Computed values

compound  space group  functional  result
Ni4AuAl3  P4/mmm  r2SCAN  shear modulus 63.0 GPa; Young's modulus 169 GPa; Poisson ratio 0.34; density 8.67 g/cm³; hydrostatic bulk modulus 180 GPa; universal anisotropy index 2.6
HgCdGeSe4  I-4, tetragonal  r²SCAN+rVV10  volume 26.4 Å³/atom
Au2Zn2Al  Pmmn, orthorhombic  r2SCAN  reflectance (450 nm) 57 %; reflectance (550 nm) 75 %; reflectance (633 nm) 81 %; reflectance (650 nm) 82 %
Zr3Ni4  R-3  r2SCAN  colour CIELAB (L*) 78; colour CIELAB (a*) -2; colour CIELAB (b*) 0.00; colour CIELAB (C*) 2
C6H4ClIO2S  P21/c, monoclinic  r²SCAN+rVV10  mean Bader charge (C) -0.07 e; mean Bader charge (H) 0.10 e; mean Bader charge (O) -1.34 e; mean Bader charge (S) 2.76 e; mean Bader charge (I) 0.22 e; mean Bader charge (Cl) -0.27 e
V2O3(SeO4)2  C2/c  r2SCAN  mean Bader charge (V) 2.33 e; mean Bader charge (Se) 3.01 e; mean Bader charge (O) -0.97 e
K2As2P  Fmmm  r²SCAN+rVV10  gap slope with pressure 10.8 meV/GPa; computed gap slope with log volume -0.19 eV; computed least direct gap slope with log volume -0.31 eV; hydrostatic bulk modulus 17.9 GPa
RuRh6Ga  P4/mmm, tetragonal  r2SCAN  quadrupole coupling size (Ga) 0.609 MHz; highest NQR line (Ga) 0.304 MHz
Na5Am3O8  R-3m, rhombohedral  r2SCAN  net moment 1.00 μB/atom
SrAl4  I4/mmm  r2SCAN  absorption of a small sphere in water (400 to 700 nm) 8.6 μm²/μm³; absorption of a small sphere in water (700 to 1350 nm) 4.6 μm²/μm³
Zn14GaAl  P4/mmm  r2SCAN  electrons per atom (filled shells, Zn 3d) 10; band centre from the Fermi level (filled shells, Zn 3d) -7.91 eV; electrons per atom (filled shells, Ga 4s) 1.7; band centre from the Fermi level (filled shells, Ga 4s) -6.58 eV; electrons per atom (filled shells, Ga 4p) 3.3; band centre from the Fermi level (filled shells, Ga 4p) -4.16 eV
ErMgAg  P-62m, hexagonal  r2SCAN  mean Bader basin volume (Er) 19.5 Å³; mean Bader basin volume (Mg) 8.8 Å³; mean Bader basin volume (Ag) 40.0 Å³
RbBe2MnCl8  P-1, triclinic  r²SCAN+U+rVV10  hole mass (at 17° from [01−1]) 1.2 m_e; hole mass (at 12° from [111]) 3.0 m_e; hole mass (at 30° from the normal to the bc plane) 5.5 m_e
Zr6PtZn5  Immm, orthorhombic  r2SCAN  energy of formation -0.41 eV/atom
La2Ir3Sn  R-3m, rhombohedral  r2SCAN  electrons per atom (filled shells, Sn 5s) 1.2; band centre from the Fermi level (filled shells, Sn 5s) -8.61 eV; electrons per atom (filled shells, Sn 5p) 2.7; band centre from the Fermi level (filled shells, Sn 5p) -3.80 eV
CuMg6MnO8  P4/mmm, tetragonal  HSE06  sizes of the largest moments within atomic spheres (Mn) 4.08 μB; sizes of the largest moments within atomic spheres (Cu) 0.64 μB; sizes of the largest moments within atomic spheres (O) 0.14 μB